Computed values

LaZn2In [#51] by DFT-PBEsol => volume 21.5 Å³ per atom
AuCu2Zn [I4/mmm] by PET-MAD-S 1.6 (machine-learned potential) => volume 13.6 Å³ per atom
MgNiH3 [#221] by SevenNet-0 (machine-learned potential) => volume 7.5 Å³ per atom
LuGaO3 [R-3c] by hybrid DFT (HSE06) => volume 10.8 Å³ per atom